First-principles data

monoclinic ZrO2 [P21/c], La on Zr's site next to a vacancy of O, charge 0, spin 1/2, on the O site with 3 Zr at a mean 2.09 Å, about C1 symmetry, nucleus: Zr with 6 O at 2.03 to 2.28 Å, with the most spin | PBEsol on HSE06 geometries (remark: hardly checked against measurements for such a metal; much of the isotropic part may be the PAW potential's error; the isotropic part is numerically unsure by about 3 MHz; the orbital term is left out, and may be large; the isotropic part lacks core polarization) | ⁹¹Zr isotropic hyperfine coupling constant -55.6 MHz